## Ag3PSe4 [#31], neutral Ag-site vacancy (VAg)
r2SCAN meta-GGA results
total magnetic moment difference (cell with one vacancy minus perfect cell): 0.00 μB

## SeTe4Zn5 [#156], neutral Zn-site vacancy (VZn)
r2SCAN+rVV10 results
total magnetic moment difference (cell with one vacancy minus perfect cell): 0.00 μB

## Hf3Pt2CuIn2Sb [I-4m2], neutral Cu vacancy
r2SCAN meta-GGA results
total magnetic moment difference (cell with one vacancy minus perfect cell): 0.00 μB

## AlCo4N5 [#82], neutral N-site vacancy (VN)
r2SCAN meta-GGA results
total magnetic moment difference (cell with one vacancy minus perfect cell): 0.00 μB

## Ca3YSc8O16 [Pm], neutral O vacancy
r2SCAN meta-GGA results
total magnetic moment difference (cell with one vacancy minus perfect cell): 0.00 μB

## AsCuRa4S3 [#129], neutral S-site vacancy (VS)
r2SCAN meta-GGA results
total magnetic moment difference (cell with one vacancy minus perfect cell): 0.00 μB

## RbS3Sb [#29], neutral Sb-site vacancy (VSb)
r2SCAN+rVV10 results
total magnetic moment difference (cell with one vacancy minus perfect cell): 1 μB

## Al2CNb3 [#213], neutral Al-site vacancy (VAl)
r2SCAN meta-GGA results
total magnetic moment difference (cell with one vacancy minus perfect cell): 0.00 μB

## Ag2Be3O4 [#166], neutral O-site vacancy (VO)
r2SCAN meta-GGA results
total magnetic moment difference (cell with one vacancy minus perfect cell): 0.00 μB

## HfNb3C3 [I4132], neutral C vacancy
r2SCAN meta-GGA results
total magnetic moment difference (cell with one vacancy minus perfect cell): 0.00 μB

## Ba7Ta8O24 [Pm-3m], neutral O vacancy
r2SCAN meta-GGA results
total magnetic moment difference (cell with one vacancy minus perfect cell): 0.00 μB

## TiVO3 [R-3], neutral O vacancy
r2SCAN meta-GGA results
total magnetic moment difference (cell with one vacancy minus perfect cell): 0.00 μB

## Al7Mn3Sc3Si5 [#194], neutral Mn-site vacancy (VMn)
r2SCAN meta-GGA results
total magnetic moment difference (cell with one vacancy minus perfect cell): 0.13 μB

## O4PtTi [#65], neutral O-site vacancy (VO)
r2SCAN meta-GGA results
total magnetic moment difference (cell with one vacancy minus perfect cell): 0.00 μB

## ScSe6TlZr2 [#162], neutral Tl-site vacancy (VTl)
r2SCAN meta-GGA results
total magnetic moment difference (cell with one vacancy minus perfect cell): 0.00 μB

## Ca3S8Y4 [#12], neutral S-site vacancy (VS)
r2SCAN meta-GGA results
total magnetic moment difference (cell with one vacancy minus perfect cell): 0.00 μB